First-principles data

We ran DFT-PBEsol on cesium at the rubidium position (Cs_Rb) in Rb2NaHoF6 [I4/m, No. 87] (1 in 6) and found that its lattice constant a is 6.245 Å, its c lattice constant is 8.927 Å, its average distance from the dopant site to its 12 nearest neighbors is 3.166 Å and its atomic volume change ΔΩ/Ω0 is 1.089 %.